{"formula": "cadmium sulfide(11-20) slab", "sg": "R3m", "case": "10.3 Å film", "xc": "mBEEF", "remark": "doubtful: it includes the strain energy of another functional's geometry", "surface energy [J/m²]": 0.39}